| Formula | Case | Theory | Remark | Vibrational frequency of F in the fixed host (lowest of three modes) [cm⁻¹] | Vibrational frequency of F in the fixed host (middle of three modes) [cm⁻¹] | Vibrational frequency of F in the fixed host (highest of three modes) [cm⁻¹] |
|---|---|---|---|---|---|---|
| F at a subsurface interstitial site of Rh(110) | F coverage of 1.6 atoms/nm², most favorable site 2.15 to 4.3 Å beneath the surface | rev-vdW-DF2 | - | 387 | 408 | 485 |
| interstitial F in the subsurface of Si/Ti-terminated TiSi(210) | axes b < c < a, the most weakly bound atom of an adsorbed layer of 10.3 F atoms/nm² (10 per cell), with the others left on the surface, most stable site up to 2.15 Å deep | rev-vdW-DF2 | metastable, as a structure with a displaced host atom lies over 1 eV lower | 290 | 320 | 392 |